At the r²SCAN level, vanadium substituting for Mo in hafnium molybdenum nitride (HfMoN2) in P-6m2 (V doping level: 25%) shows a cell parameter a of 3.127 Å, a length of lattice vector c of 10.25 Å, an average distance from the dopant site to its 6 nearest neighbors of 2.160 Å and a ΔV_atom/V_atom of -1.696 %. According to GGA-PBEsol, a (10-11) slab of intermetallic Fe7Pt6 in R-3m (4.1 Å thick film) has a computed band-gap energy of 0.00 eV. At the GGA-PBEsol level, Ga substituting for Au in Au4Cu4Ge in I4/mmm (1 in 12) shows a near-Fermi-level density of states (DOS, window half-width ≈ 0.4 eV) of 0.323 states/eV per atom. According to HSEsol, a thin film exposing the (11-20) face of scandium tin nitride (Sc2SnN) (thickness: approx. 10 Å, indexing: ordered cell, substitution: Lu for outermost Sc) has a computed band-gap energy of 0.00 eV. According to HSE, a neutral O interstitial in TaPt7 in C2/m (32-atom cell, Ta-rich) (remark: doubtful: it includes the strain energy of another functional's geometry) has a formation energy E_f of 1.64 eV. At the MACE-MPA-0 (machine-learned potential) level, gamma2-Al8Mn5 in R3m shows a formation enthalpy of -0.24 eV/atom. As measured, it has a formation enthalpy of -40.8 kcal/mol (298 K). According to rVV10, an atomically thin sheet of ordered MoSe0.5Te1.5 in P2/m (2-layer stack) has an EA of 4.24 eV. According to HSE06+D3(BJ), MoVSe3Te in Imm2 has a magnetic moment of 0.17 Bohr magnetons per atom. At the r²SCAN level, intermetallic Pd2In3 in P-3m1 (remark: doubtful) shows a near-Fermi-level density of states (DOS, window half-width ≈ 0.4 eV) of 0.302 states/eV per atom. According to mBEEF, the (001) surface of Ta2W in I4/mmm (14.6 Å film) has a vacuum work function of 3.99 eV. At the HSE06+D3 level, a sheet of InGaSe2 in Pmma (2 layers) shows an average electron effective mass of 0.16 mₑ. According to optB88-vdW, a (100) slab of intermetallic ZrPd2Al5 in I4/mmm (4.1 Å thick film) has a vacuum work function of 4.14 eV. At the HSE level, Ga substituting for Si (next to 5 Ni, 2 Pd and 2 Pt) in platinum palladium nickel silicide (PtPd2Ni5Si4) in Pm (1/8 substitution) shows a near-Fermi-level density of states (DOS, window half-width ≈ 0.4 eV) of 0.174 states/eV per atom. According to r²SCAN+D3(BJ), an atomically thin sheet of mercury bromide (HgBr2) in P-3m1 (4-layer stack) has an EA of 5.14 eV. At the PET-OMAD-S+D3(BJ) (machine-learned potential) level, BiGa2Mg4SbN8 in Pm shows a K_0 of 132 GPa. According to r²SCAN+rVV10, Ta substituting for Zn in zinc telluride (ZnTe) in P6_422 (1/12 substitution) has a total spin moment per cell of 3 μ_B and a maximum atom-resolved spin moment of 1.776 μ_B. At the r²SCAN level, a (001) slab of intermetallic RhPt8Al2 in C2/m (5.9 Å thick film) shows a surface energy per unit area of 1.82 J m⁻². According to r²SCAN, the (11-20) surface of CaZn in R-3m (8.7 Å film) has a surface energy per unit area of 0.81 J m⁻². At the GGA-PBEsol level, lanthanum ruthenium iron silicide (LaRuFeSi2) in I-4m2 shows a near-Fermi-level density of states (DOS, window half-width ≈ 0.4 eV) of 0.706 states/eV per atom. According to GGA-PBEsol, a (11-20) slab of strontium iridium cobalt oxide (SrIrCoO6) in P312 (5.1 Å thick film) has a surface energy per unit area of 0.84 J m⁻². At the GGA-PBEsol level, the (11-20) surface of Ti2InN in P63/mmc (7.6 Å film) shows a vacuum work function of 3.58 eV. At the r²SCAN level, a (11-20) slab of aluminum tungsten oxide (Al2WO6) in P-31m (4.8 Å thick film) shows an EA of 4.38 eV. At the GGA-PBEsol level, a (100) slab of barium niobium oxide (BaNb2O6) in Pbam (6.1 Å thick film) shows a VBM depth below vacuum of 5.77 eV. According to r²SCAN, a neutral vacant In site (site 3 of 5) in a sheet of GaIn5TeSe5 (pure-element reservoirs, 36-atom supercell) has a formation energy E_f of 2.75 eV. At the rVV10 level, Pb8Sn4S9BrSe2 in Cm (far pair) shows a cell parameter a of 12.22 Å, a b lattice parameter of 17.12 Å, a length of lattice vector c of 12.83 Å and a shortest Br–Br distance of 7.405 Å. According to GGA-PBEsol, a (10-10) slab of intermetallic Fe4Co in P-3m1 (8.4 Å thick film) (remark: doubtful) has a surface energy per unit area of 3.27 J m⁻². According to r²SCAN, intermetallic Co2CuAl3 in P4/mmm (remark: doubtful: the average over energy may be far from the value at the Fermi level itself, and can even change the other way) has a near-Fermi-level density of states (DOS, window half-width ≈ 0.4 eV) of 0.374 states/eV per atom. According to r²SCAN+D3(BJ)-ATM, a (10-10) slab of intermetallic Ru3CuAl2 in P-3m1 (7.3 Å thick film) has a near-Fermi-level density of states (DOS, window half-width ≈ 0.2 eV) of 0.678 states/eV per atom. At the HSE level, Ni substituting for Cu (7-fold site) in intermetallic SrCuBi in R3m (1/8 substitution) shows a ΔE_sub of 0.38 eV. At the optPBE-vdW level, Na substituting for Sr in intermetallic SrYIr4 in F-43m (1/4 substitution) shows a near-Fermi-level density of states (DOS, window half-width ≈ 0.4 eV) of 0.745 states/eV per atom. According to HSE, a (001) slab of hafnium boride (HfB12) in Fm-3m (3.7 Å thick film) has a computed band-gap energy of 0.00 eV. At the HSE level, Zn substituting for Al in cubic double perovskite TaAlSr2O6 (1/4 substitution) (remark: doubtful) shows a total spin moment per cell of 1 μ_B.